Simulation summary

[r²SCAN-D4//ωB97X-D3(BJ)] gas-phase ion-pair formation e⁻ + Nb(NtBu)F3 → NbF3⁻ + NtBu⁺ (rearranged) + e⁻ (remark: not checked against measurements; a ground state's spin is unsure): thermodynamic threshold (T = 0 K) = 10.61 eV
[r²SCAN+rVV10] rutile-type TiO₂ with 2 substitutional Al on the Ti sublattice and 1 vacancy on the O sublattice per 16-formula-unit cell, lowest arrangement found, (001) film at 0% biaxial strain, space group Fmm2, the ideal rutile cell's axes a ≤ b (remark: not checked against measurements; functionals disagree on whether it's polar; the cell is polar, so this may be a frozen ferroelectric's response; undoped rutile TiO2 comes out much too soft; includes local shifts around the defects): ionic polarization P_ion (nominal charges) = 7.6 μC/cm2
[r²SCAN on HSE06 geometries] β-gallium sesquioxide (No. 12), complex formed by an O monovacancy and Mg replacing Ga, charge 0, spin 1/2, on the O site with 3 Ga at a mean 1.91 Å and the Ga site with 6 O at a mean 2.00 Å, about C1 symmetry, nucleus: Ga with 5 O at 1.91 to 1.98 Å, 3.52 Å from the atom with the most spin (remark: this charge is never the stable one; the isotropic part lacks core polarization; in a test radical the isotropic part was over 25% off the all-electron value): A_iso(⁶⁹Ga) = 91.7 MHz, Ga-69 dipolar hyperfine constant A_dip (A∥ = A_iso + 2A_dip) = 7.10 MHz
[r²SCAN-D4//PBE0-D3(BJ)] gas-phase reaction GeMe3Et → GeMe2Et + Me: reaction enthalpy for bond cleavage at 298 K = 310.9 kJ/mol
[scalar-relativistic r²SCAN] isolated neutral Ar–Cu atom pair, lowest electronic state found, head-on collision, by centre-of-mass energy (remark: not checked against measurements): minimum approach distance at an energy of 1000 eV = 0.501 Å, minimum approach distance at an energy of 3000 eV = 0.3332 Å
[r²SCAN+rVV10] F-covered monoclinic ZrO₂(-111), 18.0 F atoms/nm², reaction Zr* + 4 F* + 2 C2H6(g) → Zr vacancy + ZrF2(C2H5)2(g) + 2 HF(g) at a top Zr atom (originally bonded to already come out onto the surface, 6.4 Å from its site, and has 6 F), in a rebuilt form of the surface, 1.33 nm² cell (remark: this method missed its lab check on which materials etch; the surface has many rebuilt forms, and lower ones may exist; the surface is metastable, as it has a lower form): overall reaction energy per removed atom = 7.50 eV
[HSE06 on r²SCAN geometries] amorphous oxide of Ga and Zn in the atomic ratio 1:1, Ga atom (bonded to 4 O; 3.68 Å from the defect) at an O vacancy (charge 0; the missing O was bonded to 1 Ga and 2 Zn; nearest metals Ga at 1.4 Å, Zn at 1.6 Å, Zn at 2.2 Å, Ga at 3.1 Å and Ga at 3.5 Å) (remark: such values missed their lab check; a learned potential made the glass): ⁷¹Ga C_Q = -23.9 MHz
[RPBE//rev-vdW-DF2] elementary step Mo(NH₃)(CO)₃* → Mo(NH₂)(CO)₃* + H* on β-Mo₂N(001) (Mo/N termination): activation energy from the adsorbed reactant = 1.34 eV